Calculated properties

B6Sb (R-3m) by PET-OMAD-S (machine-learned potential) -> stiffness matrix element C44 117.7 GPa, VRH Poisson's ratio 0.185, longitudinal wave velocity of the polycrystalline aggregate 8.623 km s⁻¹, aggregate shear-wave velocity V$_{S}$ 5.362 km s⁻¹, Debye temperature (elastic) 811.6 K
SrGa$_{2}$As$_{2}$ (R$\bar{3}$m) by SevenNet-l3i5 (machine-learned potential) -> stiffness matrix element C44 22.38 GPa, VRH Poisson's ratio 0.281, longitudinal wave velocity of the polycrystalline aggregate 3.937 km s⁻¹, aggregate shear-wave velocity V$_{S}$ 2.174 km s⁻¹, Debye temperature (elastic) 245.5 K
In$_{2}$BAl$_{2}$P$_{5}$ (I$\bar{4}$m2) by MACE-MPA-0 (machine-learned potential) -> stiffness matrix element C44 44.46 GPa, VRH Poisson's ratio 0.328, calculated Vickers hardness (empirical relation) 4.957 GPa, longitudinal wave velocity of the polycrystalline aggregate 6.000 km s⁻¹, aggregate shear-wave velocity V$_{S}$ 3.036 km s⁻¹, Debye temperature (elastic) 367.6 K
Sn$_{2}$TeSe$_{6}$ (P$\bar{3}$1m) by MACE-MPA-0+D3(BJ) (machine-learned potential) -> stiffness matrix element C44 7.19 GPa, VRH Poisson's ratio 0.293
rhombohedral KRb2Ag3BiSb (R3m, #160) by PET-OMat-S (machine-learned potential) -> stiffness matrix element C44 5.73 GPa, VRH Poisson's ratio 0.357, longitudinal wave velocity of the polycrystalline aggregate 2.068 km s⁻¹, aggregate shear-wave velocity V$_{S}$ 0.976 km s⁻¹, Debye temperature (elastic) 99.64 K
ScRh$_{2}$CoB (P4/mmm) by PET-OMat-S (machine-learned potential) -> stiffness matrix element C44 76.44 GPa, VRH Poisson's ratio 0.272, longitudinal wave velocity of the polycrystalline aggregate 6.218 km s⁻¹, aggregate shear-wave velocity V$_{S}$ 3.482 km s⁻¹, Debye temperature (elastic) 487.9 K
Re3TiS4Te4 (R3m) by MACE-MPA-0 (machine-learned potential) -> stiffness matrix element C44 22.24 GPa, VRH Poisson's ratio 0.319, longitudinal wave velocity of the polycrystalline aggregate 3.659 km s⁻¹, aggregate shear-wave velocity V$_{S}$ 1.888 km s⁻¹, Debye temperature (elastic) 223.5 K
Ta3Co7RuAl (P3m1) by PET-OMat-S (machine-learned potential) -> stiffness matrix element C44 52.99 GPa, VRH Poisson's ratio 0.333, longitudinal wave velocity of the polycrystalline aggregate 5.288 km s⁻¹, aggregate shear-wave velocity V$_{S}$ 2.644 km s⁻¹, Debye temperature (elastic) 377.9 K
VW$_{4}$Ge$_{3}$ (I4/mcm) by PET-OMAD-S (machine-learned potential) -> stiffness matrix element C44 93.23 GPa, VRH Poisson's ratio 0.298, longitudinal wave velocity of the polycrystalline aggregate 5.154 km s⁻¹, aggregate shear-wave velocity V$_{S}$ 2.765 km s⁻¹, Debye temperature (elastic) 376.0 K
CaLiAs (P-6m2) by PET-OMAD-S (machine-learned potential) -> stiffness matrix element C44 19.24 GPa, VRH Poisson's ratio 0.220, longitudinal wave velocity of the polycrystalline aggregate 5.122 km s⁻¹, aggregate shear-wave velocity V$_{S}$ 3.070 km s⁻¹, Debye temperature (elastic) 367.8 K
UPtSb (P6$_{3}$/mmc) by MACE-MPA-0 (machine-learned potential) -> stiffness matrix element C44 44.47 GPa, VRH Poisson's ratio 0.403
FeCoPt5 (R3m) by EAM (force field) -> stiffness matrix element C44 61.71 GPa, VRH Poisson's ratio 0.373, longitudinal wave velocity of the polycrystalline aggregate 4.273 km s⁻¹, aggregate shear-wave velocity V$_{S}$ 1.924 km s⁻¹, Debye temperature (elastic) 269.2 K
CeS (Fm-3m) by DFT-HSE06 -> stiffness matrix element C44 28.09 GPa, VRH Poisson's ratio 0.270, longitudinal wave velocity of the polycrystalline aggregate 5.111 km s⁻¹, aggregate shear-wave velocity V$_{S}$ 2.871 km s⁻¹, Debye temperature (elastic) 340.4 K
Hf$_{2}$MnPt$_{9}$ (I4/mmm) by PET-OMat-S (machine-learned potential) (remark: not the ground state) -> stiffness matrix element C44 9.48 GPa, VRH Poisson's ratio 0.434
ScMnRh$_{2}$ (P4/mmm) by PET-OMat-S (machine-learned potential) -> stiffness matrix element C44 75.40 GPa, VRH Poisson's ratio 0.309, longitudinal wave velocity of the polycrystalline aggregate 5.224 km s⁻¹, aggregate shear-wave velocity V$_{S}$ 2.748 km s⁻¹, Debye temperature (elastic) 368.3 K
K6AsBi (P-6m2) by WC -> stiffness matrix element C44 4.86 GPa, VRH Poisson's ratio 0.295, longitudinal wave velocity of the polycrystalline aggregate 2.922 km s⁻¹, aggregate shear-wave velocity V$_{S}$ 1.576 km s⁻¹, Debye temperature (elastic) 152.8 K